DFT results

formula, case, theory, remark, net Ru gain per ALD cycle at a substrate temperature of 300 °C [atoms/nm²]
Ru(DMPD)(EtCp)/O3 thermal ALD process for Ru on Ru(0001), "doses: 10 Pa for 2 s then 100 Pa for 10 s, with 5 s purges, dmpd: 2,4-dimethylpentadienyl", a mean-field microkinetic model on r2SCAN+rVV10//rev-vdW-DF2 (worse than guessing on published processes), "this model missed its lab check; the model has no sink for the precursor's carbon, so any that stays limits growth; self-limited growth, with solid RuO2 favoured", 1.3